Simulation summary

| Compound | System | Method | Remark | Distance between the attacked Si and the Br of the molecule [angstrom] |
|---|---|---|---|---|
| Si$_{36}$N$_{22}$C$_{28}$H$_{54}$ model of a-SiCN:H at 39 at% H | reaction Si-H + HBr → Si-Br + H2 of one molecule with one Si-H bond, at one 1.47 Å bond picked as typical, with the attacked Si bonded to 1 H and 3 N, and the leaving H to 1 Si, in the product | r²SCAN+rVV10 | the glass is a bond-switching model | 2.24 |
| amorphous SiN:H containing 20 at.% hydrogen (modeled as Si$_{44}$N$_{62}$H$_{26}$) | reaction Si-H + HBr → Si-Br + H2 of one molecule with one Si-H bond, at one 1.48 Å bond picked as typical, with the attacked Si bonded to 1 H and 3 N, and the leaving H to 1 Si, in the product | r²SCAN+rVV10 | the glass is a bond-switching model | 2.22 |